| Formula | Symmetry | System | Functional | Result |
|---|---|---|---|---|
| Al$_3$AsSb$_2$ | P3m1, #156 | biaxial ε$_∥$ = -1%, (10-10) plane | revTPSS | volume 27 Å3/atom |
| ordered CdS$_{0.2}$Te$_{0.8}$ | R3m, #160 | [11-20] axis strained uniaxially by +0.8% | DFT-PBEsol | avg. transverse strain ε$_T$ -0.274 % |